According to HSE06, Fe3Ir13 (Amm2) has an E_f of -0.10 eV atom⁻¹.

At the PBEsol level, AgAlPbS₄ (silver aluminum lead sulfide) (C2) shows an E_f of -0.40 eV atom⁻¹.

According to MS0, HfNbF₆ (hafnium niobium fluoride) (Fm-3m) (remark: doubtful: a missing or small moment may come from starting with too little spin, or none) has an E_f of -2.95 eV atom⁻¹.

At the r2SCAN level, Pb₄SbBr₅ (C2/m) shows an E_f of -0.90 eV atom⁻¹.

According to MS-PBEl, CoNa₅SeO₂ (P4/mmm) has an E_f of -1.12 eV atom⁻¹.

In the lab, TaSi2 (P6422) shows a formation enthalpy of -28 kcal/mol, or -0.405 eV/atom (C40). At the MS0 level, C40 tantalum disilicide (P6₄22) shows an E_f of -0.27 eV atom⁻¹.

At the TM level, the Ba-Mg-Zn compound Ba₄Mg₃Zn (P4/mmm) (remark: doubtful: it includes the strain energy of another functional's geometry) shows an E_f of -0.04 eV atom⁻¹.

At the AM05 level, ScZrBi (I4/mmm) (remark: doubtful: it includes the strain energy of another functional's geometry) shows an E_f of -0.53 eV atom⁻¹.

According to LDA, Ta₂Li₂Se₃S (P3m1) (remark: doubtful: it includes the strain energy of another functional's geometry) has an E_f of -1.19 eV atom⁻¹.

At the MACE-MPA-0 (machine-learned potential) level, SrCaCo₄C₄ (strontium calcium cobalt carbide) (I422) shows an E_f of 0.12 eV atom⁻¹.

At the PBEsol+D3(BJ) level, C22H15Cl2O6P (P1) (remark: doubtful: it includes the strain energy of another functional's geometry) shows an E_f of -0.22 eV atom⁻¹.

According to rMS-RPBEl, Al₂In₂SbAs₃ (Cmmm) has an E_f of -0.03 eV atom⁻¹.

At the PBEsol level, the Zn-Ga-Al compound Zn₂GaAl (C2/m) shows an E_f of 0.03 eV atom⁻¹.

According to WC, the Mn-Mo-Pt-Ni compound MnMoPtNi (Pmmm) (remark: doubtful: it includes the strain energy of another functional's geometry) has an E_f of -0.14 eV atom⁻¹.

At the PET-OMat-S (machine-learned potential) level, the Mo-Cu-Al compound MoCu₂Al (P4/mmm) shows an E_f of 0.00 eV atom⁻¹.

At the PBEsol level, Ba₂GaNbO₆ (barium gallium niobium oxide) (P4/mmm) shows an E_f of -2.74 eV atom⁻¹.